Compound & System & Method & Remark & ΔE$_{rxn}$ per molecule (vs uncoated surface + gas, negative if favourable) [eV] & Substrate work function before coating [eV] \\
\hline
adsorbate-free Ni(111) surface & ordered monolayer of the carboxylic acid C12H24O3 (R-COOH → RCOO* + ½ H2, R = 11-hydroxyundecyl), 4.81 molecules per nm², 1 per cell & BEEF-vdW on rev-vdW-DF2 geometries & not checked against measurements & -1.32 & 5.28 \\